Ga2Al4N3As3 in P3m1, Se substituting for As (next to 1 Al and 3 Ga), 1 in 9 / r²SCAN / density of states within about 0.4 eV of the Fermi level: 0.102 states/eV per atom
monoclinic Ra2CdBi2 in C2/c, In at the Cd position, 1 in 6 / r²SCAN+SOC (remark: doubtful: it includes the strain energy of another functional's geometry) / substitution energy: 0.40 eV